Calculated properties

Task: estimate the r2SCAN+U result for α-MnMoO4 [C2/m].
Answer: overpotential for the oxygen evolution reaction (OER) 0.86 V, free energy change from *OH to *O 2.09 eV, free energy of adsorption ΔG$_{ads}$ of OH 1.38 eV and abs(ΔG_O* − ΔG_OH* − 1.6 eV) 0.49 eV

Q: What does r2SCAN+U with 5 eV on Ni give for Ni$_{2}$V$_{2}$O$_{7}$ [P2$_{1}$/c] (u: Ni 5)?
A: The overpotential for the oxygen evolution reaction (OER) is 1.15 V, the free energy change from *OH to *O is 2.35 eV and the free energy of adsorption ΔG$_{ads}$ of OH is 2.38 eV.